r2SCAN meta-GGA gives Sr2Au7Ga12 (P-3) a mean Bader basin volume (Sr) of 18.8 Å³, a mean Bader basin volume (Au) of 25.4 Å³ and a mean Bader basin volume (Ga) of 16.2 Å³.